When Co interstitial in a-Nb2O5 (charge 0 e, most stable site in each amorphous cell, cell-averaged) is calculated with DFT-r2SCAN (remark: not checked against measurements; a learned potential made the glass; charge or spin leaves the guest in some cells), the solution energy with bulk cobalt as the reference state is 0.79 eV and the dissolution energy with respect to a free Co atom is -3.83 eV.
When an ordered monolayer of the alkyne C20H38 (Si-H* + R-C≡CH → Si-CH=CHR*, R = octadecyl) on Si(110), with one H on each top Si atom (4.79 molecules per nm², 2 per cell) is calculated with rev-vdW-DF2 (remark: not checked against measurements), the SAM formation energy per molecule vs the unfunctionalized surface and gas-phase precursor (negative if exothermic) is -3.45 eV and the area-normalized reaction energy with respect to the uncoated substrate and the vapor (negative values favorable) is -16.5 eV/nm².
When the reaction Ca* + 2 F* + TMEDA(g) → Ca vacancy + CaF2(TMEDA)(g) (TMEDA = tetramethylethylenediamine) at a top Ca atom (originally bonded to 7 F) on (111) surface of CaF2 (1.52 nm^2 surface supercell) is calculated with r²SCAN+rVV10 (remark: not checked against measurements), the overall reaction energy, normalised to the number of atoms removed is 4.82 eV.
When the transition state of the gas-phase ligand exchange SiHCl(CH2CH3)2 + Zn(C2H5)2 → SiH(CH2CH3)3 + Zn(C2H5)Cl (singlet path) is calculated with ωB97X-D3(BJ), the distance between the Zn and Cl atoms of the bond being made is 2.46 Å and the Mayer bond order of the incipient Zn···Cl bond is 0.39.
We ran r²SCAN+rVV10 on the reaction Si-CH3 + HBr → Si-Br + CH4 of one molecule with one Si-CH3 bond in Si30C10O55H30 supercell representing OSG (SiCOH) with 1 terminal methyl per 3 Si (at one 1.84 Å Si–C linkage selected for a low-energy final state, target Si bonded to 3 O and 1 C, leaving C to 3 H and 1 Si, with Si–C–X angles of 111°, 111° and 111°) (remark: not checked against measurements; the glass is a bond-switching model) and found that its relative energy ΔE of the reactant complex (free gas + empty glass = 0) is -0.44 eV.
We ran PBEsol on r²SCAN geometries on Ga migration by the vacancy mechanism in W2C [P-31m] (on W's site, paired with a vacancy of W) (remark: not checked against measurements) and found that its binding energy of the solute–vacancy pair (positive values mean binding) is 0.65 eV.
When (Mg, Ti)-codoped w-GaN with Mg on 16.7% and Ti on 16.7% of cation sites ((0001) film, -2% biaxial strain, Ga32Mg8Ti8N48 SQS cell, homogeneous polarization switching via the h-BN-like structure) is calculated with r²SCAN+rVV10, the mean anion displacement relative to the cations is 1.324 Å and the effective charge per anion over the polarisation reversal path is -2.92 e.
When a surface O atom (bonded to H and Ta, and to Al of the adsorbate; 2.3 Å below the adsorbate-free surface's top heavy atom) beside the adsorbed product of the step O-H* + O-AlEt2* → (O)2AlEt* + C2H6 (earlier: AlEt3 monomer binds at O-H and loses Et as C2H6) on a-Ta2O5 with OH coverage of 4.7 nm⁻² (at a coverage of 0.79/nm²) is calculated with HSE06 ΔSCF on r²SCAN+rVV10 geometries (remark: its lab check passed, but had no case like this; one small patch, and a learned potential made the glass; the surface is metastable, as it has a lower form; the product may have lower forms), the O 1s binding energy (referenced to the vacuum level of the adsorbate-free surface, calibrated to one measured line) is 537.10 eV and the O 1s chemical shift referenced to the substrate's own O 1s line is 1.78 eV.
When a single Ir adatom on Au(111) under 1.5% of biaxial compression is calculated with transition-state theory on RPBE with r²SCAN+rVV10's prefactor (remark: not checked against measurements; functionals disagree on its spin), the single-path hopping rate in the most favourable direction at 25 °C is 4.6e+10 s⁻¹ and the single-path hopping rate in the most favourable direction at 100 °C is 9.9e+10 s⁻¹.
We ran harmonic transition-state theory on r²SCAN+rVV10//rev-vdW-DF2 on the decomposition of chemisorbed or physisorbed CH3CH(CH2)CH3 to surface-bound CH3C(CH2)CH3 and H on Al/Ru-terminated RuAl(110) (remark: the same calculation in rev-vdW-DF2 missed its lab check on barriers; the slab's lower magnetic state isn't used) and found that its log10 of the forward rate coefficient in s⁻¹ at 200 °C is 12.9, its log10 of the forward rate coefficient in s⁻¹ at 300 °C is 13.0, its log10 of the forward rate coefficient in s⁻¹ at 400 °C is 13.0 and its log₁₀(k_−1/s⁻¹), reverse step, per site with θ = 1 for each reacting adsorbate, T = 300 °C is 8.1.
We ran optB88-vdW//rev-vdW-DF2 on the reaction Al(CH3CH(CH2)CH3)3Cl* + Cu* → Al(CH3CH(CH2)CH3)2Cl* + Cu(CH3CH(CH2)CH3)* on Al/Cu-terminated θ-CuAl2(101) (remark: the same calculation in rev-vdW-DF2 missed its lab check; only an estimate, as no saddle converged) and found that its activation energy relative to the separately adsorbed reactants is 0.61 eV.
We ran G0W0@ωB97X-D3(BJ)//ωB97X-D3(BJ) on gaseous Sc(NMe2)2(OH) (name: bis(dimethylamido)(hydroxo)scandium) (remark: not checked against measurements) and found that its binding energy of occupied level 1, counted from the highest, with levels of like energy grouped is 8.0 eV, its binding energy of occupied level 2, counted from the highest, with levels of like energy grouped is 8.1 eV, its binding energy of occupied level 3, counted from the highest, with levels of like energy grouped is 10.3 eV, its binding energy of occupied level 4, counted from the highest, with levels of like energy grouped is 10.9 eV, its binding energy of occupied level 5, counted from the highest, with levels of like energy grouped is 11.2 eV and its binding energy of occupied level 6, counted from the highest, with levels of like energy grouped is 12.5 eV.
We ran r²SCAN on HSE06 geometries on a Sc–Mn defect pair (Sc_Ga–Mn_Ga) in hexagonal gallium mononitride (charge 0, spin 2, about Cs symmetry, nucleus: Mn with 4 N at 1.92 to 2.04 Å, part of the defect and with the most spin) (remark: transition-metal guests' couplings missed their lab check; the orbital term is left out, and may be large) and found that its ⁵⁵Mn isotropic hyperfine coupling constant is -71.2 MHz and its ⁵⁵Mn anisotropic hyperfine coupling b (A∥ = a + 2b) is 19.9 MHz.
We ran DFT-HSE06 on C substituting for O, with H added, near the a-HfO2/a-In3GaZn2O8 interface (6.4 Å into the a-In3GaZn2O8 from interface 2) (remark: one site in one model; this method missed its lab check) and found that its isotropic C-13 hyperfine parameter of the atom with the largest spin population, charge +4 is 153.4 MHz.
We ran DFT-r2SCAN on an O atom (bonded to 2 In and 2 Zn; 3.54 Å from the defect) at an O vacancy (charge +2; the missing O was bonded to 1 Ga and 3 Zn; nearest metals Zn at 2.1 Å, Zn at 2.3 Å, Ga at 2.9 Å, Zn at 2.9 Å and Zn at 3.4 Å) in amorphous oxide with a metal composition of In:Ga:Zn = 1:1:2 (remark: not checked against measurements; a learned potential made the glass; without the cell's charged background, about 0.2 eV higher per unit of positive charge; with the core hole its sign may differ) and found that its initial-state O 1s core-level binding energy shift relative to the O average in the defect-free film is 0.06 eV and its initial-state O 1s core-level binding energy shift relative to the same atom in the defect-free structure is 0.10 eV.
When the second transition state for Si–Ge bond breaking in aqueous SiGe etching by H2O with the aid of H3PO4 (cluster model SiH(GeH3)2-GeH3) (3 further explicit waters, etchant at 1 mol/L, direct path with no adduct; at this point: 3 H transfers) is calculated with B3LYP-D4/C-PCM, the silicon–germanium separation along the bond to the leaving group is 4.199 Å and the modulus of the imaginary frequency ωi is 1172 cm-1.
We ran r²SCAN+rVV10 on the band of the antisymmetric deformation of CH3 bonded to N (4 modes per cell) at the reacting site before the step O-H* + O-SiMe2(NMe2)* → (O)2SiMe2* + HNMe2 (earlier: SiMe2(NMe2)2 binds at O-H and loses NMe2 as HNMe2) on amorphous InGaZnO4 with 6.9 OH per nm² (1.2 nm² cell) (remark: such values missed their lab check in r2SCAN+rVV10; one small patch, and a learned potential made the glass) and found that its ν̃_harm of the band's lowest-wavenumber component is 1465 cm-1 and its harmonic wavenumber of the highest mode in the band is 1505 cm-1.
When dissolved Zn in hexagonal Zr (zirconium) [P63/mmc] is calculated with DFT-r2SCAN (remark: this method missed its lab check; this route is in doubt), the Q_int (equilibrium, from the most stable site) is 2.07 eV.
We ran HSE06-D3(BJ)//r²SCAN+rVV10 on the reaction O-Sb(OEt)2* + H2O → O-Sb(OH)(OEt)* + EtOH (co-reactant's ligand exchange; following O-H* + Sb(OEt)3 → O-Sb(OEt)2* + EtOH; the grafted Sb is bonded to one O of the surface) on hydroxylated α-cristobalite SiO2(101) with 4.9 single silanols per nm² (periodic surface cell, 1.63 nm²) (remark: r2SCAN+rVV10 missed its lab check on barriers) and found that its energy barrier measured from the adsorbed state is 1.02 eV, its apparent activation energy (TS relative to the separated reactants) is 0.25 eV, its backward barrier from the adsorbed products is 0.05 eV and its energetic span of the reaction path, desorption included (largest rise from any state to a later one) is 1.04 eV.
We ran LC-ωPBE-D3(BJ)/SMD//B3LYP-D4 on the aqueous cleavage of the Ti-O bond of TiF3-OTi(OH)3 (a cluster model of TiO2) by HF2⁻ (3 further explicit waters, etchant at 1 mol/L, a path on which the metal first binds the new group) (remark: this method missed its lab check; the change with temperature is unreliable; the metal has fewer neighbors than in many solids, so may react far more easily than its film; the metal may hold too few waters; ωB97M-V's barriers on metals are below measured ones; forms with a further bridge, which can be much lower, were left out) and found that its decadic logarithm of the Eyring–Polanyi rate per bond in s⁻¹ at 80 °C with etchant at 1 mol dm⁻³ is 4.0.
When the reaction AlMe3 → AlMe2* + Me* (dissociative adsorption) on bare Cu(100) surface (periodic surface cell, 1.01 nm²) is calculated with r²SCAN+rVV10 (remark: this method missed its lab check on barriers; the saddle may be that of another motion), the energy barrier measured from the adsorbed state is 0.29 eV, the apparent activation energy (TS relative to the separated reactants) is -1.11 eV, the activation energy for the back reaction is 0.15 eV and the overall energy barrier (largest rise from any state to a later one) is 0.29 eV.
We ran DFT-r2SCAN on antipolar orthorhombic Pbca HfO2 with cation fractions of 6.25% lanthanum and 6.25% niobium (in-plane lattice fixed to the polar phase's (001) plane at +2% biaxial strain, most stable orientation of this phase, one Hf28La2Nb2O64 special quasirandom structure) (remark: not checked against measurements) and found that its ΔE relative to the polar Pca2_1 film is -9.0 meV per formula unit.
We ran ωB97M-V/SMD//B3LYP-D4 on aqueous scission of the Si-Si bond in Si(OH)2-Si by HF2⁻ together with NH4⁺ on the edge of a 10-atom silicon cage terminated with H, a cluster model of Si (100) (with 3 extra water molecules treated explicitly, 1 mol L⁻¹ preassembled etchant, via an associative pathway) (remark: this method missed its lab check) and found that its electronic energy of the post-reaction complex with respect to the separated reactants is -146.7 kJ/mol.
When a Zn atom (bonded to 3 O; to 4 O without the defect; 1.92 Å from the defect) at an O vacancy (charge 0; the missing O was bonded to 1 Ga and 3 Zn; nearest metals Zn at 1.7 Å, Zn at 1.7 Å, Zn at 1.9 Å, Ga at 2.1 Å and Ga at 3.3 Å) in amorphous In-Ga-Zn oxide (In:Ga:Zn = 1:3:6) is calculated with DFT-r2SCAN (remark: such values missed their lab check; a learned potential made the glass), the ⁶⁷Zn NQCC (C_Q) is 17.5 MHz and the electric-field-gradient (EFG) asymmetry η is 0.77.